DFT results

MACE-MPA-0 (machine-learned potential) gives AlKSeTe (I2₁2₁2₁) (+1.2% uniaxial strain along [010]) an atomic volume of 33.3 Å³/atom.

SevenNet-l3i5 (machine-learned potential) predicts that CsWBr₆ (cesium tungsten bromide) (R3̄m) (+1.5% biaxial strain in the (0001) plane) (remark: without LO-TO splitting) has a highest optical phonon frequency at Γ of 210 cm^-1.

r²SCAN gives Ga₂S₂Te (Cc) a frequency of the lowest Γ-point optical mode (negative values denote imaginary frequencies) of 55.64 cm^-1.

BEEF-vdW predicts that RuPd3 (Pm-3m) has a formation enthalpy of 0.22 eV atom⁻¹.

mBJ predicts that YSbO₄ (Cmmm) has a calculated bandgap of 3.00 eV.

r2SCAN+D3(BJ)+SOC gives Bi3SbSe6 (R3m) an atomic volume of 28.3 Å³/atom.

TPSS predicts that Al4NP2As (Pm) has a calculated bandgap of 0.00 eV.

MACE-MPA-0 (machine-learned potential) predicts that SnAg₂MgSSe₃ (Cm) (remark: without LO-TO splitting) has a highest optical phonon frequency at Γ of 287 cm^-1.

PBEsol predicts that the Ti-Ta-Al compound Ti₂TaAl₉ (Fmmm) has a formation enthalpy of -0.39 eV atom⁻¹.

LDA gives MgZnCd₂Te₄ (magnesium zinc cadmium telluride) (Pm) an atomic volume of 31.8 Å³/atom.

PBEsol predicts that Ga₃SbN₃As (P3m1) (remark: without LO-TO splitting) has a highest optical phonon frequency at Γ of 701 cm^-1.

HSE06 gives YSc₂GaN₄ (yttrium scandium gallium nitride) (Pmmm) an atomic volume of 11.7 Å³/atom.